Computed values

When diffusion of silicon atoms along the Σ9 coincidence-site-lattice symmetric tilt boundary (221)[1-10] in fcc iridium is calculated with r²SCAN (remark: this method missed its lab check), the migration barrier of the Si_Ir–V_Ir complex in the [1-10] direction is 1.32 eV, the migration barrier of the Si_Ir–V_Ir complex in the [11-4] direction is 1.62 eV, the energy barrier for Si interstitial or interstitialcy migration along [1-10] is 0.98 eV and the energy barrier for Si interstitial or interstitialcy migration along [11-4] is 3.99 eV.